formula  space group  case  functional  remark  result
the gas-phase dissociation GaMe3(NCMe) → GaMe2(NCMe) + CH3  -  NCMe: acetonitrile  ωB97M-V//ωB97X-D3(BJ)  not checked against measurements  bond dissociation energy at 0 K 3.33 eV
near-interface N dangling bond with mixed back bonds (two Si, one Ga) for Si$_{3}$N$_{4}$ on polar-oriented GaN  -  1.3 Å into the amorphous Si3N4 from interface 1, the Ga face, (0001), of GaN against Si3N4, total charge 0, reaction: N-H + H′2 → N-H′ + HH′  RPBE  one path at one site in one model; an end point may not be fully relaxed; not checked against measurements  E$_{IS}$ − [E(neutral passivated site) + E(H$_{2}$, gas)] 1.53 eV
wurtzite ZnO with Be on 4.17% of the cation sites  -  stress-free, one quasi-random Zn46Be2O48 cell, uniform polarization reversal through the layered hexagonal structure  PBEsol  not checked against measurements  activation barrier for ferroelectric switching 139.2 meV per formula unit; energy difference between the reversed and initial states at fixed dopant positions 0.0 meV per formula unit; P$_{sp}$ (half the switching charge along c) 87.1 μC/cm²
the gas-phase reaction Ru(C6H6) + Si(NH2)4 → RuH(NHSi(NH2)3)(C6H6)  -  second reactant: a molecular model of an amino group; surface modeled: silicon nitride  ωB97X-D3(BJ)  the new group bends back onto the metal, which a surface may not allow  Hirshfeld charge on Ru in the product 0.34 e
Si absorbed interstitially just beneath the Al$_{3}$Sc(111) surface with Al/Sc termination  -  most stable subsurface site at depths of 2.15 to 4.3 Å, 1.1 Si per nm²  rev-vdW-DF2  this method missed its lab check on pure metals; a host atom moved far off its site; metastable, as a structure with a displaced host atom lies over 1 eV lower  absorption energy (Si taken from solid Si, negative if exothermic) 2.01 eV; E − E(Si on surface) 2.25 eV
ZrN  Fm$\bar{3}$m  random distribution of Si on the Zr sublattice, mean over directions with stationary atoms, defect-to-lattice-site ratio 12.0:100, or 24% of the zirconium positions  r2SCAN + Kubo-Greenwood on PBEsol geometries  not checked against measurements; the lattice partly rebuilt itself on relaxing  residual electrical resistivity 173 μΩ-cm; specific residual resistivity of the defects ρ$_{0}$/c 14 μΩ cm per % of sites
zinc-blende SiGe  -  Sb–H complex (Sb$_{Si}$–H$_{i}$), chemically ordered alloy, total spin moment of 0 μ_B in the +2 charge state and 1 μ_B in the +1 charge state, with the +1 state in a metastable geometry  HSE06  one charge is never the lowest (negative U); the pair isn't bound at some charges; such values missed their lab check  full width at half maximum of the emission band at 0 K for electron capture at charge +2 0.09 eV; emission FWHM at 0 K for hole capture in charge state +1 0.09 eV
reaction CH3C(CH2)C(CH3)CH3* → dmbd* + H* on Ru/Si-terminated CsCl-type RuSi(110)  -  dmbd: 2,3-dimethylbutadiene  rev-vdW-DF2  this method missed its lab check  activation energy from the adsorbed reactant 0.72 eV
Sc-rich APB on (2 1 0) with R = 1/2[1 $\bar{1}$ 1] in CsCl-type ScAl  -  -  PBEsol + Landauer transport  the same calculation in r2SCAN missed its lab check on pure metals' clean boundaries; without spin, though a magnetic state lies lower  resistance-area product 3.00 fΩ m²; mean electron reflectance 53.4 %; area-normalised Landauer conductance, G/A 0.1782 ×10¹⁵ S/m²
wurtzite GaN with 25% Ca and 25% Si on the cation sublattice  -  fully relaxed, single Ga$_{24}$Ca$_{12}$Si$_{12}$N$_{48}$ SQS  PBEsol  not checked against measurements  open-circuit longitudinal sound velocity along the c axis 7.52 km s⁻¹
the reaction Mo(CH2CHCH2)Cp(CO)2* → MoCp(CO)2* + CH2CHCH2* on Mo(110) precovered with 4.6 H per nm²  -  1.75 nm² cell  harmonic transition-state theory on rev-vdW-DF2  this method missed its lab check on clean surfaces' barriers; only an estimate, as no saddle converged; may be too fast, as any rise to the separated fragments isn't counted  log₁₀ of the reaction probability per gas-surface collision at 300 °C, without blocking by the layer 0.0
surface reaction Pt(CO)_ad → Pt_ad + CO_ad on PtSi(011) (Si-terminated, b < a < c axis convention)  -  -  r2SCAN+rVV10//rev-vdW-DF2  the same calculation in rev-vdW-DF2 missed its lab check  activation energy from the adsorbed reactant 1.63 eV